{"compound": "Na2LiSb", "space_group": "P6_3/mmc", "method": "r²SCAN+rVV10", "mean Bader basin volume (Na) [Å³]": 11.2, "mean Bader basin volume (Li) [Å³]": 4.6, "mean Bader basin volume (Sb) [Å³]": 74.6}
{"compound": "Yb2PtGe6", "space_group": "Amm2", "method": "r2SCAN", "reflectance (450 nm) [%]": 51, "reflectance (550 nm) [%]": 56, "reflectance (633 nm) [%]": 60, "reflectance (650 nm) [%]": 60}
{"compound": "ordered Na1.5Li0.5MoO3", "space_group": "P-1", "method": "r²SCAN+U", "energy above hull [meV/atom]": 6, "density [g/cm³]": 4.55}
{"compound": "Pd3Pt12Ga", "space_group": "P4/mmm", "method": "r2SCAN", "volume [Å³ per atom]": 15.1}
{"compound": "Sn3WO6", "space_group": "C2/c", "method": "HSE06", "calculated least direct gap [eV]": 2.66, "calculated band gap with spin-orbit coupling [eV]": 2.64, "calculated least direct gap with spin-orbit coupling [eV]": 2.64}
{"compound": "Ca2Zn4GaSi3", "space_group": "P-4m2", "method": "r2SCAN", "wavelength (dip in reflectance) [nm]": 740, "reflectance (dip in reflectance) [%]": 41}
{"compound": "Mg3HfCu8", "space_group": "P3m1", "method": "r2SCAN", "reflectance (450 nm) [%]": 63, "reflectance (550 nm) [%]": 69, "reflectance (633 nm) [%]": 69, "reflectance (650 nm) [%]": 70}
{"compound": "TbIr3B2", "space_group": "P6/mmm", "method": "r2SCAN", "permittivity at 633 nm (ε1)": 9.1, "permittivity at 633 nm (ε2)": 18}